Computed values

Calculations on thenardite-type cadmium orthosilicate with HSE06 yield a calculated smallest valence-to-conduction band separation at the same k-point of 3.36 eV.